First-principles data

Compound & Space group & System & lab value & Functional & Remark & Result \\
\hline
KLi$_{4}$NBr$_{2}$ & #166 & - & - & r2SCAN+D4 & - & hole mass (harmonic mean over directions) 1.122 m_e \\
Zn3SSeTe & Imm2 & - & - & r2SCAN & - & highest zone-centre vibration of the computed cell 282.0 cm⁻¹ \\
Mn3HgS2Se2 & R3m & - & - & r2SCAN & not the ground state & volume 25 Å³ per atom \\
Ba$_{2}$As$_{2}$O$_{7}$ (barium pyroarsenate) & #74 & - & - & SevenNet-l3i5 (machine-learned potential) & without LO-TO splitting & highest zone-center phonon 734 cm⁻¹ \\
CaNiSi2 & R-3m & - & - & r2SCAN & - & resistivity times mean free path, ρλ (in the basal plane) 13.91 10⁻¹⁶ Ω m²; resistivity times mean free path, ρλ (along c) 23.40 10⁻¹⁶ Ω m² \\
RbKS$_{5}$ & #8 & - & - & PET-OMat-S (machine-learned potential) & - & shear modulus (Hill average) 3.00 GPa; Young's modulus (Hill average) 7.87 GPa; Poisson's ratio (Hill average) 0.309; longitudinal speed of sound in a polycrystal 2.340 km/s; transverse speed of sound in a polycrystal 1.229 km/s; elastic Debye temperature 126.3 K \\
InGa$_{3}$P$_{4}$ & #160 & - & - & PET-MAD-S 1.6 (machine-learned potential) & - & mean lattice thermal conductivity at 300 K 37.66 W/(m K); lattice thermal conductivity across the c axis at 300 K 42.19 W/(m K); lattice thermal conductivity along the c axis at 300 K 28.61 W/(m K); mean lattice thermal conductivity at 300 K with a single isotope of each element 39.23 W/(m K) \\
RbCd$_{2}$BO$_{3}$BrCl & #146 & - & - & HSE06 & - & volume 27 Å³ per atom \\
LaSeBr & #129 & - & - & LDA & - & formation energy -2.1 eV per atom \\
RbPbIrH$_{6}$ & #156 & lattice parameters set to KPbIrH$_{6}$ values & - & DD-r2SCANH & - & computed smallest direct gap 3.856 eV \\
Na$_{6}$Al$_{2}$As$_{3}$P & #8 & - & - & r2SCAN+D4 & - & computed band gap 1.7 eV \\
KCuTe & #63 & - & - & r2SCAN+D3(BJ)-ATM & - & hole mass (harmonic mean over directions) 0.752 m_e \\
LuInV$_{2}$O$_{8}$ & #82 & - & - & PBEsol+U & - & volume 11 Å³ per atom \\
Fe$_{2}$Al$_{3}$ & #164 & - & - & MS-PBEl & not the ground state; doubtful: it includes the strain energy of another functional's geometry & formation energy -0.2 eV per atom \\
TaIrSi & #216 & - & - & PBEsol & - & formation energy -0.7 eV per atom \\
Ga$_{3}$Al$_{4}$Sb$_{7}$ & #119 & - & - & mTASK & - & computed smallest direct gap 1.579 eV \\
Ba2OsBiO6 & R-3 & - & - & HSE06 & not the ground state & lowest optical phonon at the zone centre (negative if imaginary) 33.01 cm⁻¹ \\
Hf$_{2}$Mn$_{3}$Fe & #166 & +2% [0001] uniaxial strain, lateral dimensions fixed & - & vdW-DF-cx & - & density of states within about 0.2 eV of the Fermi level 0.985 states/eV per atom; spin polarisation near the Fermi level 0.19 %; largest spin moment on one atom 1.463 μB \\
Mg$_{2}$GeSiAs$_{4}$ & #82 & - & - & PET-OMat-S (machine-learned potential) & - & elastic constant C44 38.30 GPa; Poisson's ratio (Hill average) 0.283; longitudinal speed of sound in a polycrystal 4.914 km/s; transverse speed of sound in a polycrystal 2.703 km/s; elastic Debye temperature 307.4 K \\
La$_{3}$In$_{2}$ & #71 & under biaxial strain of -3.6% in the (010) plane & - & PET-OMAD-S (machine-learned potential) & - & energy relative to the unstrained cell 17.39 meV/atom; mean in-plane stress, positive in tension -2.539 GPa \\
Cd$_{2}$InN & #166 & lattice parameters set to Mg$_{2}$InN values & - & r2SCAN & doubtful & Drude plasma energy (along c) 3.382 eV; resistivity times mean free path, ρλ (along c) 28.83 10⁻¹⁶ Ω m² \\
Mg$_{2}$Zn$_{3}$S$_{4}$Te & #160 & under biaxial strain of -1.5% in the (0001) plane & - & HSE06 & - & lowest optical phonon at the zone centre (negative if imaginary) 28.83 cm⁻¹ \\
3R-tungsten disulphide & #160 & - & optical gap 2.07 eV (3R) & HSE06+D3(BJ) & - & computed band gap 1.6 eV \\
Ba4SbSe2Br & I4/mmm & - & - & r2SCAN+rVV10 & doubtful: it includes the strain energy of another functional's geometry & formation energy -2.1 eV per atom \\
Mg$_{2}$Zn$_{2}$STe$_{3}$ & #8 & - & - & r2SCAN & - & lattice constant a 14.39 Å; lattice constant b 4.294 Å; lattice constant c 7.459 Å; density 4.354 g/cm³; mean distance to the nearest neighbour 2.544 Å; β of the conventional cell 100.6 ° \\
AlSiCN & #156 & under biaxial strain of -3% in the (11-20) plane & - & r2SCAN & - & lattice constant a 3.032 Å; lattice constant c 4.869 Å; density 3.396 g/cm³; mean distance to the nearest neighbour 1.814 Å; shortest distance from Si to its first shell of neighbours 1.778 Å; longest distance from Si to its first shell of neighbours 1.856 Å \\
Ti$_{3}$GeO$_{8}$ & #47 & - & - & r2SCAN & - & volume 10 Å³ per atom \\
Zr2N2Se & P63/mmc & -1% biaxial strain in the (0001) plane & - & PET-OMAD-S+D3(BJ) (machine-learned potential) & - & lowest optical phonon at the zone centre (negative if imaginary) 81.63 cm⁻¹ \\
CaPtN & #131 & under biaxial strain of +3% in the (110) plane & - & r2SCAN+SOC & - & volume 17 Å³ per atom \\
KCrO$_{2}$ (potassium chromite) & #63 & - & - & PBEsol & - & magnetic moment 0.0 μB per atom \\
Zr$_{3}$S$_{2}$Se$_{4}$ & #164 & lattice parameters set to Pt$_{3}$S$_{2}$Se$_{4}$ values & - & r2SCAN+D3(BJ) & - & lowest optical phonon at the zone centre (negative if imaginary) 52.72 cm⁻¹ \\
RuAuSn4 & P4/mmm & - & - & rVV10 & - & formation energy -0.1 eV per atom \\